Computed values

Compound  Space group  Method  Bandgap shift ΔE_g due to zero-point motion [meV]  Total band-gap renormalisation at room temperature including zero-point motion [meV]  E_g temp. coefficient (near 300 K) [meV/K]
rock-salt cesium hydride  -  PBEsol's harmonic phonons, and in part a learned potential's expansion of a structure that it relaxed and DFT didn't  -264  -228  0.042
ZnLi2TeSe  R3m, rhombohedral  PBEsol's harmonic phonons, and in part a learned potential's expansion of a structure that it relaxed and DFT didn't  -116  -256  -0.638